| Crystal | System | Method | Remark | log10(k$_{rev}$/s⁻¹) with zero-point energy correction at 125 °C | log10(k$_{rev}$/s⁻¹) with zero-point energy correction at 400 °C |
|---|---|---|---|---|---|
| a Ga dangling bond (backed by three N) near the interface of Si3N4 on the polar faces of GaN | 0.6 Å into the GaN from interface 1, the Ga face, (0001), of GaN against Si3N4, total charge 0, reaction: Ga-H + HF → Ga-F + H2 | HSE06 + transition-state theory with a kT/h prefactor | one path at one site in one model; not checked against measurements | 2.2 | 6.8 |
| As dangling bond with one As, one Ga and one In back-bond near the Al$_{2}$O$_{3}$/As-terminated In$_{0.5}$Ga$_{0.5}$As(001) interface | 1.4 Å into the In0.5Ga0.5As from interface 2, the lower As-terminated (001) face of In0.5Ga0.5As against Al2O3, total charge 0, reaction: As-H → bare As + H in a nearby bond | r2SCAN + transition-state theory with a kT/h prefactor | one path at one site in one model; the bonds that change differ from those named; not checked against measurements | -3.2 | 3.6 |
| missing O atom near the interface of amorphous HfO$_{2}$ with amorphous InGa$_{3}$Zn$_{2}$O$_{8}$ | 6.3 Å into the amorphous InGa3Zn2O8 from interface 1, total charge +1, reaction: H in the O vacancy → the vacancy + H on a nearby anion | HSE06 + transition-state theory with a kT/h prefactor | one path at one site in one model; the products have a lower arrangement; not checked against measurements | 1.2 | 6.2 |
| regular network O atom close to the interface of amorphous Al$_{2}$O$_{3}$ on amorphous InGaZnO$_{4}$ | 0.4 Å into the amorphous Al2O3 from interface 2, total charge +1, reaction: O-H → H on another O, sought towards the channel's middle | HSE06 + transition-state theory with a kT/h prefactor | one path at one site in one model; not checked against measurements | 3.2 | 7.4 |
| a regular O atom near the interface of amorphous SiO2 on amorphous InGaZnO4 | 1.6 Å into the amorphous SiO2 from interface 1, total charge +1, reaction: O-H → H on another O, sought towards the channel's middle | HSE06 + transition-state theory with a kT/h prefactor | one path at one site in one model; not checked against measurements | 7.8 | 10.1 |
| Si dangling bond (backed by two O and one Ge) near the interface of SiO2 on Ge(001) | 1.1 Å into the amorphous SiO2 from interface 2, total charge +1, reaction: Si-H + H on an anion → bare Si + H2 | r2SCAN + transition-state theory with a kT/h prefactor | one path at one site in one model; the bonds that change differ from those named; the same calculation in HSE06 missed its lab check | -3.1 | 3.7 |
| a regular Si-Si bond near the interface of SiO2 on Si0.5Ge0.5(001) strained to Si | 1.6 Å into the Si0.5Ge0.5 from interface 1, total charge +1, reaction: Si-H-Si → Si-Si + H on a nearby anion | r2SCAN + transition-state theory with a kT/h prefactor | one path at one site in one model; the products have a lower arrangement; not checked against measurements | 6.3 | 9.2 |
| missing O atom near the interface of amorphous HfO$_{2}$ with amorphous In$_{2}$O$_{3}$ | 5.4 Å into the amorphous HfO2 from interface 1, total charge +1, reaction: H in the O vacancy → the vacancy + H on a nearby anion | r2SCAN + transition-state theory with a kT/h prefactor | one path at one site in one model; the products have a lower arrangement; not checked against measurements | 10.6 | 11.7 |